First-principles data

Crystal; System; Method; Result
Y,H-codoped monoclinic ZrO2 (P21/c) with Y on 3.12% of cation sites and H on 1.56% of anion sites; no applied stress, one SQS realization with cell contents Zr31YO63H; r2SCAN+rVV10; "average Born effective charge of Y 3.87 e; average Born effective charge of Zr 5.28 e; average Born effective charge of O -2.65 e; average Born effective charge of H -0.91 e"
polar orthorhombic (Pca21) HfO2 with Y on 6.25% of the cation sites and H on 3.12% of the anion sites; stress-free, one quasi-random Hf30Y2O62H2 cell; r2SCAN+rVV10; "average Born effective charge of Y 3.89 e; average Born effective charge of Hf 5.17 e; average Born effective charge of O -2.60 e; average Born effective charge of H -0.94 e"
polar orthorhombic (Pca21) Hf0.5Zr0.5O2 with Y on 12.5% of the cation sites and F on 6.25% of the anion sites; stress-free, one quasi-random Hf14Zr14Y4O60F4 cell; r2SCAN+rVV10; "average Born effective charge of Y 3.98 e; average Born effective charge of Hf 5.16 e; average Born effective charge of Zr 5.26 e; average Born effective charge of O -2.59 e; average Born effective charge of F -1.54 e"